Sn at the coincidence interface of Al(111) with Al2-terminated α-Al2O3(0001), one solute atom per 0.83 nm², matched at 3:1 surface cells, rotated by 30°, Al2O3 strained by 2.8% and 2.8% by r²SCAN (remark: not checked against measurements; an idealized interface, with no sites tried inside the Al2O3; the interface's composition is only metastable; the fracture surfaces are metastable; the host has moments that may be an artifact; the conductor would break within itself first) → free-surface segregation energy of a solute from a substitutional site in bulk Al to the Al fracture surface (negative if bound) -1.06 eV
Bi at the Σ5 (210)[001] symmetric tilt grain boundary in fcc Al, one solute atom per 0.89 nm² by r²SCAN (remark: not checked against measurements) → segregation energy to the free surface, referenced to a substitutional solute in bulk Al, without solute migration to another surface site after cleavage (negative favours segregation) -2.64 eV